Simulation summary

| Crystal | Space group | System | Method | Remark | Result |
|---|---|---|---|---|---|
| BaTeSe2 | P4mm | bismuth at the selenium position, dopant: Bi, 6.25% | DFT (PBEsol) | doubtful | electronic DOS in a window of about ±0.4 eV centered on the Fermi energy 0.274 states/eV per atom |
| (110)-oriented PtCaP surface | Pmc2_1 | 3.8 Å thick film | hybrid DFT (HSE06) | - | calculated direct band gap 1.016 eV |
| Ga6Cu4La | P-6m2 | neutral gallium monovacancy (12-fold site), 33-atom host supercell, chemical potentials taken from the elemental phases | BEEF-vdW | doubtful: it includes the strain energy of another functional's geometry | formation energy 0.5 eV |
| (110)-oriented ZnRhRuTi surface | P4mm | 6.5 Å thick film | DFT-LDA | doubtful: it includes the strain energy of another functional's geometry | surface energy σ 2.7 J/m^2 |
| (001)-oriented RuAsTe surface | P2_1/c | 14.7 Å thick film | optB88-vdW | doubtful: it includes the strain energy of another functional's geometry | surface energy σ 1.2 J/m^2 |
| (001)-oriented Cs3H2F surface | Immm | 19.6 Å thick film | hybrid DFT (HSE06) | - | conduction band minimum below the vacuum level 0.6 eV |
| HfSr2Te4 | Pbam | - | DFT (r2SCAN) | - | cell volume per atom 35 Å^3/atom |
| BaSr2Zn4 | Immm | (100) surface, 8.8 Å film | r²SCAN+SOC | - | electronic DOS in a window of about ±0.2 eV centered on the Fermi energy 0.816 states/eV per atom |